Computed values

crystal	space group	system	method	enthalpy of solution of Ge substituting for C [eV]	ΔH_sol(Ge on C site) at saturation [eV]	change in supercell volume on replacing one carbon atom with germanium [Å^3]
Nb5HfC6	C2/m, monoclinic	Ge at infinite dilution	r2SCAN meta-GGA	3.60	3.60	12.9